DFT results

| Crystal | Symmetry | Functional | Remark | Result |
|---|---|---|---|---|
| Ge5C3 | #215 | PBE | doubtful | shear modulus (Hill average) 89.98 GPa; Young's modulus (Hill average) 217.5 GPa; elastic constant C11 216.8 GPa; elastic constant C12 78.09 GPa; elastic constant C44 107.1 GPa; Poisson's ratio (Hill average) 0.208 |
| Nb3CoNi7 | #8 | MACE-MPA-0 (machine-learned potential) | - | shear modulus (Hill average) 94.08 GPa; Young's modulus (Hill average) 246.4 GPa; highest zone-centre vibration of the computed cell 237.8 cm⁻¹; energy of mixing from Nb3Co8 and Nb3Ni8 in the C2/m structure -3.810 meV/atom |